Simulation summary

- AlSb [F-43m]: TPSS calculated E_g 1.29 eV [measured: band gap = 1.6 eV (300 K)]
- HfSSe [P-3m1], sheet, 1 layer: PBE+D3(BJ) energy of cleavage 0.41 J/m2
- diantimony trisulfide [No. 166], isolated sheet, 1-layer slab: HSEsol ionization potential (IP) 6.21 eV
- CdHg₂S₃ [No. 156]: WC calculated highest occupied to lowest unoccupied eigenvalue gap 0.000 eV
- BaFe2As2, (101) film, about 8 Å thick, with P for the outermost As: DFT-PBE (remark: doubtful: the cells may be in different spin or electronic states, so their differences needn't come from the stated change) vacuum work function 3.89 eV
- AlInGaSb₃ [No. 1]: DFT-PBE cell volume per atom 32.0 A^3/atom
- InAl₃As₄ [No. 160], V_In⁰, 32 atoms per supercell: DFT-PBE (remark: doubtful: the moment doesn't fit the electron count, so bands are partly filled on this k-mesh) net μ_spin per cell 0.630 μ_B, largest on-site spin moment 0.209 μ_B
- zinc-blende indium monophosphide [No. 216]: PBE+D4 calculated E_g 0.65 eV [measured: band gap = 1.35 eV (300 K)]